{"compound": "non-crystalline In–Ga–Zn oxide with [In]:[Ga]:[Zn] = 3:2:1", "system": "interstitial H (charge -1)", "method": "DFT (r2SCAN)", "remark": "not checked against measurements; a learned potential made the glass; with the core hole its sign may differ; some sites aren't minima in HSE06; some sites include a lasting rearrangement of the glass; most sites probably have a lower form", "scatter (1σ) of the initial-state O 1s binding-energy shift (among 32 sites, each averaged over the O within 4 Å of the defect, relative to the same atoms without it) [eV]": 0.07}
{"compound": "amorphous In-Zn oxide (In:Zn = 1:5)", "system": "interstitial H (charge +1)", "method": "DFT (r2SCAN)", "remark": "not checked against measurements; a learned potential made the glass; with the core hole its sign may differ; some sites include a lasting rearrangement of the glass", "scatter (1σ) of the initial-state O 1s binding-energy shift (among 27 sites, each averaged over the O other than a hydroxyl's within 4 Å of the defect, relative to the same atoms without it) [eV]": 0.10}
{"compound": "amorphous gallium zinc oxide with an atomic Ga:Zn ratio of 1:2", "system": "O vacancy (charge +2)", "method": "DFT (r2SCAN)", "remark": "not checked against measurements; a learned potential made the glass; with the core hole its sign may differ; most sites include a lasting rearrangement of the glass", "scatter (1σ) of the initial-state O 1s binding-energy shift (among 31 sites, each averaged over the O within 4 Å of the defect, relative to the same atoms without it) [eV]": 0.17}
{"compound": "amorphous In-Ga-Zn oxide (In:Ga:Zn = 2:1:1)", "system": "interstitial H (charge -1; with two electrons trapped on metals)", "method": "DFT (r2SCAN)", "remark": "not checked against measurements; a learned potential made the glass; with the core hole its sign may differ; most sites may ionize in a larger cell; some sites aren't minima in HSE06; most sites include a lasting rearrangement of the glass; most sites are probably less stable than at charge +1", "scatter (1σ) of the initial-state O 1s binding-energy shift (among 33 sites, each averaged over the O other than a hydroxyl's within 4 Å of the defect, relative to the same atoms without it) [eV]": 0.12}